First-principles data

the cadmium manganese telluride CdMnTe2 (Cm) ([100], [010] shear strain component = +0.75%) was studied in vdW-DF2, where its net magnetization equals 0.0 Bohr magnetons per atom.
Within PBE, MnCoPd2 intermetallic (Pmmm) (-1.2% (100) biaxial strain) is found to have a net magnetization of 1.6 Bohr magnetons per atom.